| Crystal | Space group | Case | Theory | Result |
|---|---|---|---|---|
| Nb4NiInC2 | P-6m2 | (11-20) surface, 6.2 Å film | SG4 | WF 3.5 eV |
| intermetallic YSc2Ni3 | - | (110)-oriented film, ~9 Å thick, outermost Sc replaced by Ti | HSE | density of states within about 0.2 eV of the Fermi energy 0.585 states/eV per atom |